Computed values

Crystal; Space group; Method; net magnetization [μB per atom]
Zr2SiN; P63/mmc, no. 194; r2SCAN; 0.0
Cr2FeMg28CaO32; Fmmm, no. 69; HSE06; 0.1
LaSbO; P21/m, no. 11; r2SCAN; 0.0
AlMg2AgSe4; I-42m, no. 121; r2SCAN; 0.0
YAlO3; Pnma; PBEsol; 0.0
kesterite-type SnZnCu2Se4; -; r2SCAN+rVV10; 0.0
Pt4AlGe3; Pm; r2SCAN; 0.0
ZnLi2GeO4; Pc, no. 7; r2SCAN; 0.0
PdK2C2; P-3m1, no. 164; HSE06; 0.0
TaNbW2S8; Pmm2; r2SCAN+D4; 0.0
Pt2CoHf; P4/mmm, no. 123; r2SCAN; 0.0
Ir4Sc5Si10; P4/mbm, no. 127; r2SCAN; 0.0